First-principles data

SrB2S4 [P21/c]; diffusion Monte Carlo on cohesion (with LDA's fixed nodes, against r2SCAN); DMC correction to the cohesive energy: -0.06 eV atom⁻¹
Na2Mg(SO4)2·4H2O [P21/c]; diffusion Monte Carlo on cohesion (with LDA's fixed nodes, against r2SCAN+rVV10); DMC correction to the cohesive energy: -0.11 eV atom⁻¹
SbSe2 [C2/m]; diffusion Monte Carlo on cohesion (with LDA's fixed nodes, against r2SCAN+rVV10); DMC correction to the cohesive energy: -0.22 eV atom⁻¹
SrAs2O6 [P-31m]; diffusion Monte Carlo on cohesion (with LDA's fixed nodes, against r2SCAN); DMC correction to the cohesive energy: 0.03 eV atom⁻¹
BaSiF6 [R-3m]; diffusion Monte Carlo on cohesion (with LDA's fixed nodes, against r2SCAN); DMC correction to the cohesive energy: 0.05 eV atom⁻¹
NaAl3Si3O11 [Cc]; diffusion Monte Carlo on cohesion (with LDA's fixed nodes, against r2SCAN); DMC correction to the cohesive energy: -0.01 eV atom⁻¹
RbLiS [P4/nmm]; diffusion Monte Carlo on cohesion (with LDA's fixed nodes, against r2SCAN+rVV10); DMC correction to the cohesive energy: -0.07 eV atom⁻¹
SrZrSi2O7 [P21/c]; diffusion Monte Carlo on cohesion (with LDA's fixed nodes, against r2SCAN); DMC correction to the cohesive energy: -0.04 eV atom⁻¹
CsTe2S4 [P21/c]; diffusion Monte Carlo on cohesion (with LDA's fixed nodes, against r2SCAN); DMC correction to the cohesive energy: -0.03 eV atom⁻¹
ordered Ba0.5Ca0.5ZrO3 [Imm2]; diffusion Monte Carlo on cohesion (with LDA's fixed nodes, against r2SCAN); DMC correction to the cohesive energy: -0.09 eV atom⁻¹
BaYSi4N7 [P63mc]; diffusion Monte Carlo on cohesion (with LDA's fixed nodes, against r2SCAN+rVV10); DMC correction to the cohesive energy: -0.11 eV atom⁻¹
Al4SiO8 [C2/m]; diffusion Monte Carlo on cohesion (with LDA's fixed nodes, against r2SCAN); DMC correction to the cohesive energy: 0.02 eV atom⁻¹
matlockite-type barium fluoride chloride [P4/nmm]; diffusion Monte Carlo on cohesion (with LDA's fixed nodes, against r2SCAN); DMC correction to the cohesive energy: -0.03 eV atom⁻¹
BaSb2O6 [P-31m]; diffusion Monte Carlo on cohesion (with LDA's fixed nodes, against r2SCAN); DMC correction to the cohesive energy: 0.03 eV atom⁻¹
ordered AlSb0.125As0.875 [F-43m]; diffusion Monte Carlo on cohesion (with LDA's fixed nodes, against r2SCAN); DMC correction to the cohesive energy: -0.02 eV atom⁻¹
KAl3Si3O10(OH)2 [Cc]; diffusion Monte Carlo on cohesion (with LDA's fixed nodes, against r2SCAN); DMC correction to the cohesive energy: 0.02 eV atom⁻¹